According to r²SCAN+rVV10, Rb2NaVI6 (C2/m) (remark: the magnetic order is undecided) has a largest atomic magnetic moment of 1.96 μB, a spontaneous magnetization of 0.00 T and a ferromagnetic stabilization energy relative to the lowest competing magnetic order of -1 meV per magnetic atom.
According to r²SCAN+U, Tl₂CoF₄ (C2/m) has a largest atomic magnetic moment of 2.62 μB, a spontaneous magnetization of 0.00 T and a ferromagnetic stabilization energy relative to the lowest competing magnetic order of -31 meV per magnetic atom.